{"compound": "Rb2InGaS4", "space_group": "No. 10", "method": "DFT (r2SCAN)", "ΔE_f [eV/atom]": -1.03}
{"compound": "AuCu2PSe4", "space_group": "I-42m", "method": "DFT (r2SCAN)", "ΔE_f [eV/atom]": -0.12}
{"compound": "Rb2HfF4Cl2", "space_group": "No. 12", "method": "DFT-LDA", "ΔE_f [eV/atom]": -3.14}
{"compound": "CoGaSn", "space_group": "No. 216", "method": "r²SCAN+rVV10", "ΔE_f [eV/atom]": -0.03}
{"compound": "KAcPb2Se4", "space_group": "No. 139", "method": "r²SCAN+SOC", "ΔE_f [eV/atom]": -1.31}
{"compound": "TiPt2Ni", "space_group": "No. 139", "method": "DFT (r2SCAN)", "ΔE_f [eV/atom]": -0.81}
{"compound": "Ti4VPd3", "space_group": "No. 123", "method": "DFT (r2SCAN)", "ΔE_f [eV/atom]": -0.40}
{"compound": "VNbAs2P2", "space_group": "Cm", "method": "DFT (PBEsol)", "ΔE_f [eV/atom]": -0.60}
{"compound": "Ca3InN", "space_group": "No. 221", "method": "SevenNet-l3i5 (machine-learned potential)", "ΔE_f [eV/atom]": -0.68}
{"compound": "Pd3Pt3GeSi2", "space_group": "No. 174", "method": "hybrid DFT (HSE06)", "remark": "doubtful: it includes the strain energy of another functional's geometry", "ΔE_f [eV/atom]": -0.84}
{"compound": "Cd5SSe2Te2", "space_group": "No. 160", "method": "DFT (r2SCAN)", "ΔE_f [eV/atom]": -0.54}
{"compound": "Ta3RuVN5", "space_group": "P3m1", "method": "DFT-LDA", "remark": "doubtful: it includes the strain energy of another functional's geometry", "ΔE_f [eV/atom]": -1.31}